Calculations on the reaction Al(CH3)2Br* → Al(CH3)2* + Br* on Mo(110) with harmonic transition-state theory on RPBE//rev-vdW-DF2 (remark: an earlier saddle may be higher; a reactant or product has no intact minimum) yield a log10 of the backward rate constant in s⁻¹ (300 °C, per site at unit coverages) of 9.8.